Relaxed structures from a DFT study of a Si dangling bond (backed by three Si, a centre of the Pb family) near the interface of SiO2 on Si(001)

They can include metastable forms and reference structures, such as a clean host or a free molecule. Learned potentials proposed many of the starting structures, and made any amorphous part.

A reaction's end (H7O86Si166, net moment 1 μB), relaxed in r2SCAN:
259
Lattice="12.1738 0 0 0 12.1738 0 -0.3008 0.1299 29.8115" pbc="T T T"
O 0.973 8.326 -0.001
O 5.984 6.065 0.101
Si 9.368 11.247 0.11
O 3.818 1.388 0.209
Si 2.467 8.95 0.404
Si 2.269 0.922 0.539
O 10.428 10.086 0.472
Si 4.495 5.548 0.636
Si 11.733 7.672 0.626
Si 7.124 10.564 0.628
Si 5.296 1.923 0.696
Si 11.917 3.906 0.728
Si 7.472 6.612 0.669
Si 9.57 3.282 0.888
O 9.89 0.301 1.012
Si 2.332 10.981 1.681
Si 3.528 7.338 1.818
Si 6.123 0.08 1.92
Si 1.125 2.433 1.947
Si 7.215 8.586 1.928
Si 10.917 9.429 1.917
Si 8.426 4.963 2.033
Si 12.112 5.866 1.979
Si 4.831 3.735 2.072
Si 9.672 1.394 2.215
Si 4.184 11.561 3.144
Si 5.335 8.008 3.235
Si 0.523 10.416 3.16
Si 2.928 3.139 3.315
Si 1.775 6.64 3.255
Si 9.05 9.093 3.327
Si 7.814 0.689 3.431
Si 11.592 1.783 3.447
Si 6.655 4.282 3.409
Si 10.259 5.554 3.384
Si 1.136 8.55 4.538
Si 3.556 1.22 4.562
Si 6.003 6.179 4.637
Si 4.765 9.804 4.625
Si 10.887 3.679 4.693
Si 2.374 4.918 4.72
Si 8.454 10.963 4.667
Si -0.038 12.11 4.72
Si 7.216 2.48 4.789
Si 9.664 7.344 4.756
Si 1.79 0.609 6.017
Si 5.342 1.834 6.021
Si 0.531 4.307 6.046
Si 4.213 5.528 6.034
Si 11.534 7.973 6.016
Si 2.942 9.158 5.967
Si 6.607 10.37 6.008
Si 10.272 11.559 6.046
Si 9.076 3.072 6.079
Si 7.81 6.738 6.053
Si 9.683 1.23 7.402
Si 1.152 2.455 7.368
Si 4.784 3.677 7.381
Si 8.434 4.905 7.407
Si -0.062 6.139 7.389
Si 3.581 7.355 7.37
Si 7.218 8.562 7.405
Si 10.893 9.758 7.416
Si 2.371 10.966 7.379
Si 5.999 12.195 7.379
Si 7.835 0.64 8.737
Si 11.508 1.858 8.75
Si 2.964 3.079 8.741
Si 10.274 5.528 8.739
Si 1.77 6.729 8.741
Si 4.186 11.572 8.748
Si 6.607 4.273 8.755
Si 5.401 7.94 8.761
Si 9.056 9.147 8.768
Si 0.546 10.393 8.757
Si -0.053 0.051 10.122
Si 3.574 1.246 10.091
Si 7.24 2.462 10.115
Si 10.897 3.703 10.098
Si 2.379 4.904 10.109
Si 5.998 6.097 10.127
Si 9.65 7.309 10.131
Si 1.146 8.549 10.091
Si 4.797 9.762 10.115
Si 8.45 10.997 10.101
Si 11.502 7.919 11.448
Si 1.769 0.659 11.492
Si 5.399 1.849 11.45
Si 9.067 3.113 11.466
Si 0.559 4.299 11.461
Si 4.181 5.499 11.513
Si 7.827 6.683 11.503
Si 2.966 9.141 11.453
Si 6.623 10.391 11.459
Si 10.278 11.622 11.456
Si 9.69 1.3 12.809
Si 4.82 3.65 12.848
Si -0.027 6.112 12.832
Si 7.199 8.547 12.791
Si 10.868 9.754 12.757
Si 2.368 10.962 12.796
Si 6.004 12.215 12.821
Si 1.182 2.507 12.858
Si 8.46 4.88 12.923
Si 3.541 7.343 12.86
Si 7.843 0.716 14.136
Si 9.032 9.163 14.098
Si 0.524 10.316 14.098
Si 11.509 1.908 14.188
Si 3.026 3.055 14.248
Si 10.364 5.515 14.218
Si 5.386 7.964 14.173
Si 4.182 11.553 14.171
Si 6.6 4.228 14.281
Si 1.75 6.709 14.275
Si 8.437 11.041 15.387
Si -0.103 12.158 15.39
Si 5.991 6.162 15.519
Si 9.72 7.405 15.484
Si 3.533 1.152 15.563
Si 10.969 3.697 15.642
Si 2.528 4.914 15.634
Si 1.073 8.557 15.6
Si 4.792 9.757 15.589
Si 7.206 2.368 15.695
Si 7.957 6.529 16.701
Si 10.302 11.444 16.715
Si 1.749 0.169 16.776
Si 6.599 10.703 16.754
Si 8.94 3.486 16.87
Si 11.263 8.474 16.916
Si 2.832 9.421 16.872
Si 5.281 1.73 16.993
Si 0.708 4.343 16.958
H 4.809 3.139 17.133
O 8.321 4.985 17.076
Si 4.281 5.743 17.06
O 10.768 9.98 17.283
O 2.335 10.91 17.305
O 0.392 5.81 17.598
H 10.025 0.175 17.861
H 4.744 4.683 17.988
O 7.835 7.365 18.095
O 7.157 9.957 18.106
O 1.216 0.839 18.16
O 1.067 3.418 18.259
O 3.06 8.603 18.289
O 9.248 3.062 18.426
O 11.322 7.847 18.426
Si 4.127 7.443 18.701
Si 11.692 6.341 18.85
Si 7.107 8.548 18.901
O 10.367 5.438 18.967
O 5.545 8.163 19.049
Si 1.556 2.113 19.078
Si 4.591 1.362 19.238
O 3.153 2.152 19.346
Si 9.651 4.131 19.588
O 4.389 12.007 19.794
O 3.7 6.777 20.148
O 5.607 2.151 20.227
O 0.387 6.315 20.192
O 7.886 8.737 20.297
O 8.363 4.638 20.395
O 0.74 1.968 20.464
O 10.718 3.416 20.533
H 2.162 11.03 20.538
O 6.046 5.734 20.795
Si 3.489 11.391 21.028
O 7.989 1.476 21.087
H 2.382 7.948 21.109
O 8.691 11.138 21.123
O 10.566 0.86 21.151
Si 11.499 2.192 21.206
Si 4.684 6.371 21.396
Si 6.549 2.047 21.536
Si 7.258 4.942 21.512
Si 8.127 9.692 21.582
Si 9.085 0.431 21.656
Si 0.504 6.94 21.674
O 4.2 10.09 21.679
O 1.69 8.03 21.775
O 6.732 3.54 22.135
O 11.288 7.665 22.054
O 3.368 0.356 22.177
O 5.057 7.697 22.23
O 3.97 5.247 22.309
O 6.71 9.826 22.332
O 9.198 9.089 22.609
Si 5.224 9.261 22.602
O 5.868 1.096 22.667
O 11.754 2.639 22.739
O 0.731 5.679 22.662
O 7.788 5.868 22.734
Si 4.33 1.143 23.204
O 3.878 2.689 23.161
O 9.953 4.569 23.203
O 9 0.514 23.272
Si 10.394 8.243 23.256
Si 3.849 4.237 23.571
Si 10.974 3.505 23.864
Si 8.942 5.656 23.851
O 9.739 7.032 24.121
Si 1.044 5.302 24.192
O 4.969 9.439 24.201
O 2.429 4.5 24.283
O 11.319 9.127 24.256
O 11.273 0.231 24.471
Si 9.821 0.925 24.593
O 4.224 0.452 24.672
O 5.02 4.521 24.662
O 10.061 2.515 24.753
O -0.118 4.313 24.754
O 1.676 11.997 24.959
O 1.114 6.656 25.054
O 4.793 7.057 25.133
O 8.349 5.112 25.244
Si 5.426 8.509 25.453
O 7.054 8.489 25.601
Si 0.203 12.161 25.612
Si 3.069 12.275 25.751
O 9.037 0.439 25.895
Si 4.926 5.619 25.85
Si 11.181 9.377 25.86
O 9.582 9.427 26.093
O -0.253 10.757 26.32
Si 1.108 7.372 26.5
O 2.256 8.514 26.506
O 0.3 1.323 26.567
Si 8.066 9.259 26.616
O 2.898 1.394 26.724
Si 7.732 5.069 26.73
O 6.258 5.729 26.748
O 11.859 8.14 26.675
O 3.296 11.002 26.717
O 3.653 5.252 26.755
O 7.442 10.742 26.821
O 4.814 8.977 26.882
O 7.456 3.544 27.175
Si 8.261 12.088 27.187
Si 3.316 9.48 27.252
Si 1.548 1.927 27.455
O 1.741 3.547 27.618
O 1.377 6.207 27.614
O 8.722 5.871 27.738
O 7.256 1.027 27.766
Si 2.47 5.003 27.815
O 8.168 8.465 28.018
Si 7.282 2.514 28.4
O 9.319 11.726 28.356
Si 8.739 7.142 28.78
O 3.017 9.391 28.842
O 1.27 1.205 28.882
H -0.157 4.276 29.131
O 5.891 2.62 29.24
H 6.036 10.478 29.196
O 8.561 2.793 29.342
O 3.17 5.144 29.273
O 10.269 7.411 29.315

A reaction's end (H7O86Si166, net moment 1 μB), relaxed in r2SCAN:
259
Lattice="12.1738 0 0 0 12.1738 0 -0.3008 0.1299 29.8115" pbc="T T T"
O 0.975 8.326 0.001
O 5.981 6.071 0.101
Si 9.368 11.25 0.111
O 3.817 1.389 0.212
Si 2.47 8.947 0.406
Si 2.267 0.924 0.542
O 10.426 10.089 0.477
Si 4.492 5.553 0.637
Si 11.735 7.678 0.632
Si 7.123 10.567 0.628
Si 5.295 1.921 0.698
Si 11.916 3.91 0.73
Si 7.468 6.619 0.672
Si 9.568 3.285 0.891
O 9.887 0.305 1.012
Si 2.33 10.982 1.681
Si 3.526 7.339 1.825
Si 6.121 0.08 1.924
Si 1.122 2.436 1.95
Si 7.211 8.59 1.932
Si 10.915 9.432 1.923
Si 8.421 4.966 2.034
Si 12.109 5.869 1.982
Si 4.829 3.737 2.069
Si 9.669 1.396 2.217
Si 4.18 11.562 3.146
Si 5.332 8.011 3.241
Si 0.521 10.419 3.163
Si 2.925 3.143 3.315
Si 1.771 6.642 3.259
Si 9.047 9.095 3.33
Si 7.811 0.691 3.433
Si 11.588 1.786 3.449
Si 6.65 4.286 3.41
Si 10.254 5.557 3.385
Si 1.13 8.551 4.542
Si 3.551 1.223 4.562
Si 5.998 6.181 4.642
Si 4.757 9.806 4.628
Si 10.882 3.682 4.693
Si 2.37 4.92 4.723
Si 8.447 10.964 4.669
Si -0.043 12.112 4.722
Si 7.21 2.484 4.788
Si 9.657 7.346 4.759
Si 1.784 0.613 6.018
Si 5.336 1.838 6.021
Si 0.526 4.31 6.047
Si 4.207 5.532 6.039
Si 11.527 7.974 6.019
Si 2.934 9.159 5.972
Si 6.599 10.373 6.01
Si 10.266 11.56 6.046
Si 9.069 3.076 6.078
Si 7.805 6.739 6.059
Si 9.674 1.233 7.397
Si 1.147 2.459 7.368
Si 4.78 3.68 7.382
Si 8.432 4.906 7.414
Si -0.07 6.139 7.391
Si 3.571 7.358 7.378
Si 7.207 8.564 7.408
Si 10.883 9.759 7.418
Si 2.361 10.969 7.38
Si 5.989 12.198 7.379
Si 7.826 0.644 8.733
Si 11.498 1.862 8.743
Si 2.96 3.082 8.741
Si 10.273 5.527 8.749
Si 1.757 6.73 8.748
Si 4.175 11.577 8.748
Si 6.602 4.276 8.759
Si 5.391 7.943 8.768
Si 9.043 9.15 8.77
Si 0.534 10.398 8.758
Si -0.071 0.058 10.117
Si 3.565 1.249 10.093
Si 7.234 2.463 10.116
Si 10.898 3.697 10.107
Si 2.374 4.903 10.112
Si 5.988 6.098 10.134
Si 9.635 7.311 10.132
Si 1.127 8.553 10.094
Si 4.786 9.77 10.118
Si 8.439 11.004 10.099
Si 2.951 9.14 11.448
Si 1.75 0.663 11.484
Si 5.393 1.849 11.45
Si 9.062 3.11 11.469
Si 0.568 4.282 11.472
Si 4.171 5.5 11.522
Si 7.816 6.684 11.509
Si 11.475 7.935 11.452
Si 6.612 10.406 11.459
Si 10.262 11.634 11.456
Si 9.68 1.304 12.823
Si -0.043 6.11 12.803
Si 7.191 8.56 12.783
Si 10.838 9.775 12.768
Si 2.336 10.964 12.776
Si 5.997 12.227 12.834
Si 1.19 2.488 12.89
Si 4.809 3.643 12.852
Si 8.444 4.87 12.924
Si 3.534 7.349 12.862
Si 8.993 9.211 14.113
Si 0.505 10.324 14.099
Si 4.144 11.55 14.143
Si 7.83 0.754 14.166
Si 11.501 1.906 14.208
Si 10.356 5.517 14.191
Si 1.724 6.704 14.245
Si 5.382 7.987 14.167
Si 3.054 3.011 14.288
Si 6.578 4.226 14.289
Si 9.723 7.42 15.429
Si 8.37 11.071 15.44
Si -0.1 12.159 15.418
Si 5.983 6.169 15.499
Si 3.595 1.104 15.635
Si 10.933 3.711 15.637
Si 2.486 4.89 15.593
Si 1.056 8.545 15.576
Si 4.773 9.778 15.567
Si 7.154 2.394 15.76
Si 7.957 6.605 16.652
Si 10.281 11.447 16.725
Si 1.771 0.117 16.808
Si 2.829 9.361 16.848
Si 6.444 10.925 16.786
Si 8.906 3.559 16.888
Si 0.681 4.328 16.94
Si 4.236 5.71 16.94
Si 11.249 8.471 16.895
Si 5.543 1.044 17.012
O 8.352 5.086 17.11
O 10.737 9.969 17.266
O 2.314 10.835 17.325
O 0.398 5.789 17.604
H 10.036 0.164 17.892
O 7.859 7.625 17.922
O 1.257 0.781 18.204
O 1.044 3.367 18.213
O 3.054 8.481 18.233
O 6.895 10.16 18.184
H 5.947 4.222 18.263
O 9.234 3.116 18.435
O 11.34 7.851 18.405
H 6.416 3.842 18.701
Si 4.13 7.332 18.669
Si 7.035 8.676 18.823
Si 11.717 6.355 18.852
O 10.382 5.475 19.017
O 5.543 8.072 18.965
Si 1.589 2.102 19.056
Si 4.601 1.324 19.215
O 3.202 2.192 19.242
Si 9.678 4.152 19.611
O 4.292 11.995 19.789
O 3.718 6.717 20.137
O 5.607 2.077 20.24
O 0.442 6.347 20.176
O 7.834 8.81 20.218
O 0.798 1.98 20.465
O 10.767 3.41 20.507
O 8.404 4.636 20.452
H 2.109 11.006 20.63
O 6.075 5.728 20.811
O 10.601 0.866 21.144
O 8.012 1.475 21.088
H 2.406 7.994 21.114
O 8.718 11.144 21.127
Si 3.452 11.381 21.061
Si 11.545 2.193 21.195
Si 4.702 6.355 21.397
Si 6.561 2.015 21.541
Si 7.269 4.925 21.541
Si 8.123 9.697 21.54
Si 9.118 0.437 21.653
Si 0.548 6.938 21.672
O 4.204 10.087 21.678
O 1.731 8.029 21.799
O 6.723 3.515 22.126
O 11.325 7.644 22.056
O 3.375 0.349 22.21
O 5.06 7.697 22.211
O 3.999 5.235 22.322
O 6.721 9.823 22.324
O 9.198 9.031 22.524
O 0.778 5.663 22.641
Si 5.234 9.257 22.594
O 5.892 1.067 22.681
O 11.782 2.644 22.731
O 7.778 5.838 22.779
Si 4.355 1.128 23.225
O 3.913 2.677 23.176
O 9.973 4.569 23.202
Si 10.398 8.233 23.226
O 9.03 0.523 23.269
Si 3.88 4.225 23.583
Si 11.001 3.507 23.857
Si 8.962 5.647 23.867
O 9.747 7.034 24.11
Si 1.078 5.297 24.179
O 11.294 9.148 24.225
O 4.979 9.432 24.193
O 2.457 4.488 24.291
O 11.3 0.233 24.462
Si 9.849 0.928 24.593
O 4.253 0.444 24.695
O -0.091 4.32 24.744
O 5.048 4.512 24.675
O 10.094 2.517 24.752
O 1.148 6.662 25.026
O 1.701 11.991 24.966
O 4.803 7.051 25.13
O 8.397 5.104 25.271
Si 5.435 8.505 25.448
O 7.062 8.49 25.596
Si 0.224 12.155 25.608
Si 11.183 9.376 25.835
Si 3.089 12.272 25.767
O 9.063 0.439 25.893
Si 4.947 5.618 25.855
O 9.589 9.423 26.093
O -0.242 10.748 26.303
Si 1.123 7.373 26.475
O 2.265 8.52 26.5
O 0.315 1.317 26.565
O 11.867 8.131 26.634
Si 8.073 9.26 26.613
O 2.912 1.393 26.735
Si 7.75 5.07 26.744
O 6.283 5.744 26.745
O 3.31 11.003 26.738
O 3.677 5.248 26.764
O 7.454 10.746 26.813
O 4.823 8.972 26.878
O 7.455 3.548 27.182
Si 8.276 12.09 27.181
Si 3.327 9.475 27.256
Si 1.558 1.927 27.457
O 1.75 3.548 27.614
O 1.386 6.206 27.588
O 7.268 1.029 27.756
Si 2.479 5.005 27.81
O 8.733 5.868 27.762
O 8.169 8.465 28.016
Si 7.284 2.51 28.401
O 9.325 11.726 28.357
Si 8.741 7.149 28.789
O 3.026 9.374 28.845
O 1.27 1.211 28.885
H -0.157 4.279 29.133
O 5.892 2.609 29.24
H 6.035 10.481 29.196
O 8.562 2.791 29.345
O 3.163 5.155 29.273
O 10.272 7.422 29.319

A reaction's end (H7O86Si166, net moment 1 μB), relaxed in r2SCAN:
259
Lattice="12.1738 0 0 0 12.1738 0 -0.3008 0.1299 29.8115" pbc="T T T"
O 0.974 8.328 -0.001
O 5.978 6.074 0.099
Si 9.366 11.253 0.104
O 3.809 1.393 0.206
Si 2.47 8.947 0.407
Si 2.26 0.927 0.542
O 10.423 10.089 0.466
Si 4.49 5.555 0.638
Si 11.735 7.679 0.63
Si 7.119 10.572 0.619
Si 5.289 1.923 0.691
Si 11.912 3.915 0.722
Si 7.464 6.62 0.672
Si 9.564 3.286 0.884
O 9.887 0.305 1.008
Si 2.328 10.984 1.676
Si 3.523 7.341 1.826
Si 6.117 0.084 1.916
Si 1.12 2.444 1.944
Si 7.205 8.596 1.924
Si 10.911 9.437 1.914
Si 8.418 4.967 2.03
Si 12.108 5.871 1.979
Si 4.828 3.738 2.067
Si 9.668 1.399 2.211
Si 4.177 11.567 3.139
Si 5.33 8.017 3.238
Si 0.517 10.424 3.154
Si 2.924 3.148 3.31
Si 1.768 6.645 3.258
Si 9.041 9.104 3.319
Si 7.808 0.698 3.424
Si 11.586 1.794 3.441
Si 6.648 4.29 3.407
Si 10.251 5.562 3.38
Si 1.126 8.558 4.535
Si 3.549 1.227 4.555
Si 5.997 6.187 4.637
Si 4.754 9.814 4.623
Si 10.88 3.688 4.686
Si 2.369 4.923 4.719
Si 9.651 7.355 4.747
Si 8.445 10.972 4.659
Si -0.043 12.12 4.71
Si 7.209 2.488 4.783
Si 1.783 0.617 6.009
Si 5.334 1.843 6.013
Si 0.523 4.314 6.04
Si 4.205 5.539 6.034
Si 11.518 7.986 6.006
Si 2.93 9.168 5.965
Si 6.597 10.382 6.001
Si 10.265 11.574 6.031
Si 9.069 3.083 6.072
Si 7.804 6.748 6.052
Si 5.989 0.031 7.373
Si 9.673 1.241 7.391
Si 1.144 2.46 7.36
Si 4.777 3.685 7.373
Si 8.432 4.914 7.404
Si 12.094 6.149 7.373
Si 3.567 7.368 7.368
Si 7.207 8.575 7.398
Si 10.884 9.778 7.401
Si 2.359 10.977 7.377
Si 7.826 0.652 8.726
Si 11.497 1.864 8.74
Si 2.955 3.087 8.728
Si 6.602 4.283 8.745
Si 10.273 5.532 8.74
Si 1.74 6.748 8.725
Si 9.048 9.175 8.749
Si 4.175 11.584 8.742
Si 5.388 7.956 8.755
Si 0.529 10.41 8.753
Si -0.076 0.064 10.122
Si 3.564 1.258 10.086
Si 7.235 2.472 10.104
Si 10.9 3.699 10.102
Si 2.348 4.918 10.076
Si 5.985 6.106 10.111
Si 9.651 7.34 10.098
Si 1.124 8.565 10.086
Si 4.789 9.779 10.116
Si 8.438 11.016 10.097
Si 5.396 1.86 11.438
Si 2.948 9.155 11.439
Si 1.752 0.671 11.481
Si 9.064 3.104 11.46
Si 0.571 4.284 11.468
Si 4.139 5.52 11.469
Si 7.828 6.724 11.453
Si 11.481 7.938 11.45
Si 6.614 10.42 11.461
Si 10.256 11.634 11.466
Si 5.993 0.072 12.835
Si 9.683 1.306 12.84
Si 4.763 3.674 12.787
Si 8.494 4.932 12.844
Si -0.03 6.11 12.804
Si 3.527 7.354 12.834
Si 7.195 8.563 12.771
Si 10.833 9.766 12.776
Si 2.338 10.976 12.776
Si 1.205 2.493 12.894
Si 6.524 4.516 14.046
Si 5.359 8.029 14.133
Si 8.998 9.156 14.127
Si 0.504 10.329 14.093
Si 4.141 11.579 14.147
Si 7.845 0.697 14.179
Si 11.516 1.9 14.213
Si 10.371 5.511 14.193
Si 1.741 6.703 14.243
Si 3.073 3.022 14.299
H 6.753 3.35 15.138
Si 8.373 11.014 15.44
Si -0.098 12.153 15.427
Si 5.965 6.26 15.482
Si 9.732 7.377 15.463
Si 4.76 9.785 15.537
Si 10.936 3.702 15.634
Si 2.504 4.9 15.601
Si 1.06 8.546 15.557
Si 3.619 1.116 15.663
Si 7.358 1.994 16.076
Si 7.953 6.536 16.663
Si 10.273 11.433 16.725
Si 1.781 0.101 16.817
Si 2.837 9.348 16.826
Si 6.448 10.837 16.788
Si 8.944 3.495 16.941
Si 0.69 4.318 16.936
Si 11.271 8.462 16.893
Si 4.315 5.574 17
Si 5.542 0.909 17.101
O 8.245 4.975 17.075
O 10.752 9.957 17.255
O 2.332 10.818 17.334
O 0.397 5.767 17.619
H 4.842 4.342 17.662
H 10.025 0.133 17.902
O 7.865 7.501 17.977
O 1.251 0.751 18.217
O 1.054 3.34 18.195
O 3.093 8.417 18.168
O 6.938 10.06 18.16
O 11.395 7.866 18.409
O 9.326 3.129 18.487
Si 4.153 7.28 18.666
Si 7.06 8.596 18.843
Si 11.731 6.363 18.861
O 10.365 5.528 19.027
O 5.554 8.034 18.998
Si 1.584 2.08 19.056
O 3.196 2.158 19.247
Si 4.592 1.291 19.259
Si 9.712 4.191 19.651
O 4.29 11.98 19.871
O 3.713 6.695 20.141
O 5.593 2.109 20.238
O 0.449 6.338 20.189
O 7.867 8.775 20.229
O 0.794 1.982 20.467
O 8.413 4.636 20.47
O 10.82 3.488 20.557
H 2.082 10.999 20.668
O 6.067 5.696 20.809
O 10.58 0.91 21.119
O 7.985 1.451 21.075
H 2.41 7.985 21.136
O 8.737 11.133 21.122
Si 3.423 11.362 21.118
Si 11.549 2.217 21.207
Si 4.701 6.337 21.399
Si 6.547 2.012 21.54
Si 8.13 9.69 21.538
Si 9.113 0.439 21.639
Si 7.269 4.913 21.55
Si 0.544 6.934 21.684
O 4.167 10.058 21.716
O 1.732 8.018 21.818
O 6.734 3.502 22.144
O 11.32 7.649 22.056
O 5.074 7.679 22.208
O 3.341 0.326 22.268
O 3.995 5.226 22.333
O 6.71 9.826 22.29
O 9.19 9.035 22.549
Si 5.236 9.24 22.595
O 5.869 1.058 22.672
O 0.761 5.659 22.657
O 11.786 2.63 22.754
O 7.773 5.835 22.785
Si 4.344 1.123 23.246
O 3.902 2.67 23.187
O 9.967 4.558 23.214
Si 10.396 8.232 23.233
O 9.038 0.529 23.255
Si 3.871 4.219 23.594
Si 10.998 3.5 23.873
Si 8.958 5.643 23.871
O 9.751 7.026 24.112
Si 1.07 5.294 24.192
O 11.298 9.141 24.232
O 5.003 9.418 24.196
O 2.448 4.484 24.299
O 11.3 0.226 24.463
Si 9.848 0.921 24.588
O 4.264 0.451 24.724
O 5.041 4.501 24.687
O 10.091 2.508 24.766
O -0.099 4.318 24.761
O 1.144 6.66 25.037
O 1.706 11.99 24.978
O 4.805 7.042 25.134
O 8.389 5.107 25.275
Si 5.443 8.492 25.455
O 7.07 8.473 25.606
Si 0.224 12.155 25.611
Si 11.184 9.375 25.841
Si 3.092 12.272 25.785
O 9.051 0.423 25.879
Si 4.943 5.611 25.864
O 9.59 9.422 26.097
O -0.241 10.748 26.308
Si 1.122 7.373 26.485
O 2.267 8.517 26.504
O 0.311 1.32 26.564
O 11.868 8.133 26.644
Si 8.076 9.254 26.619
Si 7.746 5.067 26.749
O 3.316 10.999 26.749
O 2.908 1.391 26.752
O 3.669 5.248 26.769
O 6.276 5.737 26.757
O 7.449 10.737 26.814
O 4.827 8.965 26.88
O 7.455 3.542 27.178
Si 8.27 12.084 27.174
Si 3.332 9.469 27.261
Si 1.549 1.928 27.463
O 1.742 3.549 27.618
O 1.382 6.207 27.599
O 7.262 1.026 27.747
Si 2.472 5.004 27.817
O 8.729 5.865 27.766
O 8.174 8.465 28.024
O 9.322 11.73 28.35
Si 7.28 2.506 28.396
Si 8.741 7.146 28.793
O 3.033 9.367 28.85
O 1.256 1.212 28.889
H -0.163 4.29 29.126
O 5.886 2.607 29.231
H 6.031 10.489 29.187
O 8.556 2.785 29.343
O 3.159 5.152 29.279
O 10.273 7.417 29.319
